{"formula": "C", "sg": "Fd-3m", "case": "substitutional Ce impurity (CeC), q = +2, defect density 1×10²⁰ cm⁻³, without phonon-carrier scattering", "xc": "PBEsol (partly with r2SCAN force constants) + T-matrix and Boltzmann transport", "remark": "the same calculation in r2SCAN missed its lab check on dopants that give free carriers; from a small supercell, whose images affect the defect strongly", "average phonon-defect relaxation rate 1/τ at 4 THz, force-constant change only [ns⁻¹]": 0.44, "average phonon-defect relaxation rate 1/τ at 6 THz, force-constant change only [ns⁻¹]": 2.3, "average phonon-defect relaxation rate 1/τ at 8 THz, force-constant change only [ns⁻¹]": 8.3, "average phonon-defect relaxation rate 1/τ at 12 THz, force-constant change only [ns⁻¹]": 89, "average phonon-defect relaxation rate 1/τ at 16 THz, force-constant change only [ns⁻¹]": 200, "average phonon-defect relaxation rate 1/τ at 24 THz, force-constant change only [ns⁻¹]": 140}
{"formula": "monoclinic Ga2O3", "case": "F interstitial (F_i), q = -1, defect density 1×10²⁰ cm⁻³, without phonon-carrier scattering", "xc": "PBEsol (partly with r2SCAN force constants) + T-matrix and Boltzmann transport", "remark": "the same calculation in r2SCAN missed its lab check on dopants that give free carriers; the defect's scattering is probably a little low", "average phonon-defect relaxation rate 1/τ at 1.5 THz, force-constant change only [ns⁻¹]": 1.5, "average phonon-defect relaxation rate 1/τ at 2 THz, force-constant change only [ns⁻¹]": 7.7, "average phonon-defect relaxation rate 1/τ at 3 THz, force-constant change only [ns⁻¹]": 44, "average phonon-defect relaxation rate 1/τ at 4 THz, force-constant change only [ns⁻¹]": 77, "average phonon-defect relaxation rate 1/τ at 6 THz, force-constant change only [ns⁻¹]": 83}
{"formula": "zinc-blende SiC", "case": "substitutional Sb impurity at the C site (SbC), q = +1, defect density 1×10²⁰ cm⁻³, without phonon-carrier scattering", "xc": "r2SCAN + T-matrix and Boltzmann transport", "remark": "this method missed its lab check on dopants that give free carriers; the defect's scattering is probably a little low", "average phonon-defect relaxation rate 1/τ at 2 THz, force-constant change only [ns⁻¹]": 0.073, "average phonon-defect relaxation rate 1/τ at 3 THz, force-constant change only [ns⁻¹]": 0.43, "average phonon-defect relaxation rate 1/τ at 4 THz, force-constant change only [ns⁻¹]": 1.7, "average phonon-defect relaxation rate 1/τ at 6 THz, force-constant change only [ns⁻¹]": 16, "average phonon-defect relaxation rate 1/τ at 8 THz, force-constant change only [ns⁻¹]": 160, "average phonon-defect relaxation rate 1/τ at 12 THz, force-constant change only [ns⁻¹]": 91}
{"formula": "zinc-blende GeSi", "sg": "F-43m", "case": "Ru on Si's site, ordered model, neutral, 1e20 defects/cm³", "xc": "HSE06 (partly with r2SCAN force constants) + T-matrix and Boltzmann transport", "remark": "the same calculation in r2SCAN missed its lab check; from a small supercell, whose images affect the defect strongly; the real, disordered material conducts heat much less well", "average phonon-defect relaxation rate 1/τ at 0.5 THz, force-constant change only [ns⁻¹]": 0.0040, "average phonon-defect relaxation rate 1/τ at 1 THz, force-constant change only [ns⁻¹]": 0.067, "average phonon-defect relaxation rate 1/τ at 1.5 THz, force-constant change only [ns⁻¹]": 0.39, "average phonon-defect relaxation rate 1/τ at 2 THz, force-constant change only [ns⁻¹]": 1.8, "average phonon-defect relaxation rate 1/τ at 3 THz, force-constant change only [ns⁻¹]": 71, "average phonon-defect relaxation rate 1/τ at 4 THz, force-constant change only [ns⁻¹]": 49}
{"formula": "zincite (ZnO)", "case": "substitutional As impurity at the O site (AsO), uncharged, spin moment 1 μB per defect, 1e20 defects per cm³", "xc": "PBEsol (partly with r2SCAN force constants) + T-matrix and Boltzmann transport", "remark": "the same calculation in r2SCAN missed its lab check; leaves out scattering by the defect's spin or reorientation; the longest shear waves are probably too slow; sensitive to a small gap between the defect's levels", "average phonon-defect relaxation rate 1/τ at 0.5 THz, force-constant change only [ns⁻¹]": 0.33, "average phonon-defect relaxation rate 1/τ at 1 THz, force-constant change only [ns⁻¹]": 5.6}
{"formula": "diamond cubic Si", "sg": "Fd-3m", "case": "substitutional Zr impurity (ZrSi), 1×10²⁰ cm⁻³ neutral defects, Zr displaced from the lattice site after relaxation", "xc": "PBEsol (partly with r2SCAN force constants) + T-matrix and Boltzmann transport", "remark": "the same calculation in r2SCAN missed its lab check; from a small supercell, whose images affect the defect strongly", "average phonon-defect relaxation rate 1/τ at 1 THz, force-constant change only [ns⁻¹]": 0.35, "average phonon-defect relaxation rate 1/τ at 1.5 THz, force-constant change only [ns⁻¹]": 2.0, "average phonon-defect relaxation rate 1/τ at 2 THz, force-constant change only [ns⁻¹]": 8.0, "average phonon-defect relaxation rate 1/τ at 3 THz, force-constant change only [ns⁻¹]": 200, "average phonon-defect relaxation rate 1/τ at 4 THz, force-constant change only [ns⁻¹]": 150, "average phonon-defect relaxation rate 1/τ at 6 THz, force-constant change only [ns⁻¹]": 120}
{"formula": "wurtzite GaN", "sg": "P63mc", "case": "interstitial F, charge -1, no free-carrier scattering, 1e20 defects/cm³", "xc": "r2SCAN + T-matrix and Boltzmann transport", "remark": "this method missed its lab check on dopants that give free carriers; the defect's scattering is probably a little low", "average phonon-defect relaxation rate 1/τ at 1 THz, force-constant change only [ns⁻¹]": 0.056, "average phonon-defect relaxation rate 1/τ at 1.5 THz, force-constant change only [ns⁻¹]": 0.27, "average phonon-defect relaxation rate 1/τ at 2 THz, force-constant change only [ns⁻¹]": 0.81, "average phonon-defect relaxation rate 1/τ at 3 THz, force-constant change only [ns⁻¹]": 3.7, "average phonon-defect relaxation rate 1/τ at 4 THz, force-constant change only [ns⁻¹]": 13, "average phonon-defect relaxation rate 1/τ at 6 THz, force-constant change only [ns⁻¹]": 30}
{"formula": "zinc-blende GaAs", "case": "substitutional Mo impurity at the Ga site (MoGa), charge state +1, 2 unpaired electrons, free-carrier scattering neglected, defect concentration 1 × 10²⁰ cm⁻³", "xc": "r2SCAN + T-matrix and Boltzmann transport", "remark": "this method missed its lab check on dopants that give free carriers; the defect's scattering is probably a little low; leaves out scattering by the defect's spin or reorientation", "average phonon-defect relaxation rate 1/τ at 0.5 THz, force-constant change only [ns⁻¹]": 0.018, "average phonon-defect relaxation rate 1/τ at 1 THz, force-constant change only [ns⁻¹]": 0.35, "average phonon-defect relaxation rate 1/τ at 1.5 THz, force-constant change only [ns⁻¹]": 2.6, "average phonon-defect relaxation rate 1/τ at 2 THz, force-constant change only [ns⁻¹]": 14, "average phonon-defect relaxation rate 1/τ at 3 THz, force-constant change only [ns⁻¹]": 25, "average phonon-defect relaxation rate 1/τ at 4 THz, force-constant change only [ns⁻¹]": 4.0}
{"formula": "wurtzite AlN", "sg": "P63mc", "case": "interstitial H, charge -1, no free-carrier scattering, 1e20 defects/cm³", "xc": "HSE06 (partly with r2SCAN force constants) + T-matrix and Boltzmann transport", "remark": "the same calculation in r2SCAN missed its lab check on dopants that give free carriers; the defect's scattering is probably a little low", "average phonon-defect relaxation rate 1/τ at 2 THz, force-constant change only [ns⁻¹]": 0.17, "average phonon-defect relaxation rate 1/τ at 3 THz, force-constant change only [ns⁻¹]": 0.78, "average phonon-defect relaxation rate 1/τ at 4 THz, force-constant change only [ns⁻¹]": 2.2, "average phonon-defect relaxation rate 1/τ at 6 THz, force-constant change only [ns⁻¹]": 9.6, "average phonon-defect relaxation rate 1/τ at 8 THz, force-constant change only [ns⁻¹]": 45, "average phonon-defect relaxation rate 1/τ at 12 THz, force-constant change only [ns⁻¹]": 36}
{"formula": "Ga1 In1 O4 Zn1", "sg": "R3m", "case": "substitutional Er impurity at the Ga site (ErGa), ordered structure, neutral charge state, defect concentration 1×10²⁰ cm⁻³", "xc": "HSE06 (partly with r2SCAN force constants) + T-matrix and Boltzmann transport", "remark": "the same calculation in r2SCAN missed its lab check; the real, disordered material conducts heat much less well", "average phonon-defect relaxation rate 1/τ at 0.5 THz, force-constant change only [ns⁻¹]": 0.0030, "average phonon-defect relaxation rate 1/τ at 1 THz, force-constant change only [ns⁻¹]": 0.050, "average phonon-defect relaxation rate 1/τ at 1.5 THz, force-constant change only [ns⁻¹]": 0.31, "average phonon-defect relaxation rate 1/τ at 2 THz, force-constant change only [ns⁻¹]": 1.7, "average phonon-defect relaxation rate 1/τ at 3 THz, force-constant change only [ns⁻¹]": 29, "average phonon-defect relaxation rate 1/τ at 4 THz, force-constant change only [ns⁻¹]": 28}
{"formula": "c-BN", "case": "substitutional Sb impurity at the B site (SbB), neutral defects at 1e20 cm⁻³", "xc": "r2SCAN + T-matrix and Boltzmann transport", "remark": "this method missed its lab check", "average phonon-defect relaxation rate 1/τ at 3 THz, force-constant change only [ns⁻¹]": 0.89, "average phonon-defect relaxation rate 1/τ at 4 THz, force-constant change only [ns⁻¹]": 3.2, "average phonon-defect relaxation rate 1/τ at 6 THz, force-constant change only [ns⁻¹]": 26, "average phonon-defect relaxation rate 1/τ at 8 THz, force-constant change only [ns⁻¹]": 230, "average phonon-defect relaxation rate 1/τ at 12 THz, force-constant change only [ns⁻¹]": 220, "average phonon-defect relaxation rate 1/τ at 16 THz, force-constant change only [ns⁻¹]": 180}
{"formula": "α-Al2O3", "case": "N interstitial (N_i), q = -3, defect density 1×10²⁰ cm⁻³, without phonon-carrier scattering", "xc": "r2SCAN + T-matrix and Boltzmann transport", "remark": "this method missed its lab check on dopants that give free carriers; the defect's scattering is probably a little low", "average phonon-defect relaxation rate 1/τ at 2 THz, force-constant change only [ns⁻¹]": 0.96, "average phonon-defect relaxation rate 1/τ at 3 THz, force-constant change only [ns⁻¹]": 5.8, "average phonon-defect relaxation rate 1/τ at 4 THz, force-constant change only [ns⁻¹]": 32, "average phonon-defect relaxation rate 1/τ at 6 THz, force-constant change only [ns⁻¹]": 300, "average phonon-defect relaxation rate 1/τ at 8 THz, force-constant change only [ns⁻¹]": 230, "average phonon-defect relaxation rate 1/τ at 12 THz, force-constant change only [ns⁻¹]": 270}
{"formula": "zinc-blende AlP", "case": "substitutional Mg impurity at the Al site (MgAl), q = -1, defect density 1×10²⁰ cm⁻³, without phonon-carrier scattering", "xc": "r2SCAN + T-matrix and Boltzmann transport", "remark": "this method missed its lab check on dopants that give free carriers; the defect's scattering is probably a little low", "average phonon-defect relaxation rate 1/τ at 1 THz, force-constant change only [ns⁻¹]": 0.043, "average phonon-defect relaxation rate 1/τ at 1.5 THz, force-constant change only [ns⁻¹]": 0.24, "average phonon-defect relaxation rate 1/τ at 2 THz, force-constant change only [ns⁻¹]": 0.95, "average phonon-defect relaxation rate 1/τ at 3 THz, force-constant change only [ns⁻¹]": 20, "average phonon-defect relaxation rate 1/τ at 4 THz, force-constant change only [ns⁻¹]": 78, "average phonon-defect relaxation rate 1/τ at 6 THz, force-constant change only [ns⁻¹]": 42}
{"formula": "Ge-I", "case": "Si interstitial (Si_i), q = +2, defect density 1×10²⁰ cm⁻³, without phonon-carrier scattering", "xc": "r2SCAN + T-matrix and Boltzmann transport", "remark": "this method missed its lab check on dopants that give free carriers", "average phonon-defect relaxation rate 1/τ at 0.5 THz, force-constant change only [ns⁻¹]": 0.010, "average phonon-defect relaxation rate 1/τ at 1 THz, force-constant change only [ns⁻¹]": 0.16, "average phonon-defect relaxation rate 1/τ at 1.5 THz, force-constant change only [ns⁻¹]": 1.5, "average phonon-defect relaxation rate 1/τ at 2 THz, force-constant change only [ns⁻¹]": 45, "average phonon-defect relaxation rate 1/τ at 3 THz, force-constant change only [ns⁻¹]": 35, "average phonon-defect relaxation rate 1/τ at 4 THz, force-constant change only [ns⁻¹]": 270}
{"formula": "c-BP", "case": "substitutional Cr impurity at the B site (CrB), 1×10^20 uncharged defects per cm³, each with 3 unpaired electrons", "xc": "HSE06 (partly with r2SCAN force constants) + T-matrix and Boltzmann transport", "remark": "the same calculation in r2SCAN missed its lab check; leaves out scattering by the defect's spin or reorientation; rough, as its electronic state depends on the k-points; rough, as an atom is too loosely held to be harmonic", "average phonon-defect relaxation rate 1/τ at 1.5 THz, force-constant change only [ns⁻¹]": 670, "average phonon-defect relaxation rate 1/τ at 2 THz, force-constant change only [ns⁻¹]": 90, "average phonon-defect relaxation rate 1/τ at 3 THz, force-constant change only [ns⁻¹]": 43, "average phonon-defect relaxation rate 1/τ at 4 THz, force-constant change only [ns⁻¹]": 38, "average phonon-defect relaxation rate 1/τ at 6 THz, force-constant change only [ns⁻¹]": 170, "average phonon-defect relaxation rate 1/τ at 8 THz, force-constant change only [ns⁻¹]": 170}